First-principles data

CuRh₂RuTi₈ (I4/mmm, No. 139) was studied in r²SCAN, where its lowest optical phonon frequency at Γ (imaginary shown as negative) equals 117.2 1/cm. F₃O₃Rb₃Te (R3, No. 146) was studied in r2SCAN+D4, where its static k value equals 6.9. Within PBE0-1/3, B₂O₃S₃SnZr (P1, No. 1) (remark: without LO-TO splitting) is found to have an ω_max(Γ) of 1344 1/cm. Within PBEsol, Ge₂HfNb₂Y (P4mm, No. 99) is found to have an electrical resistivity at 300 K of 35.3 μΩ-cm. Sr2CaInN3 (P4/mmm) was studied in SevenNet-l3i5 (machine-learned potential), where its Hill-averaged shear modulus GH equals 25.22 GPa, its E_Hill equals 65.77 GPa, its C11 equals 98.70 GPa, its C12 equals 28.32 GPa, its C13 equals 48.00 GPa and its C33 equals 61.95 GPa. AlCInTi₂ (P4/mmm, No. 123) was studied in HSE06 (remark: doubtful: it includes the strain energy of another functional's geometry), where its enthalpy of formation equals -0.37 eV/atom. B₂FeIrSr (I4̄m2, No. 119) was studied in PBEsol+DMFT, where its largest lasting magnetic moment of any d shell in the paramagnetic regime equals 0.648 μB, its max. instantaneous d moment equals 1.781 μB and its m*/m_band equals 1.578. Within HISS, N₂ScZr (P4/mmm, No. 123) (-1.5% uniaxial strain parallel to [110]) is found to have a V/N of 11.4 Å^3/atom.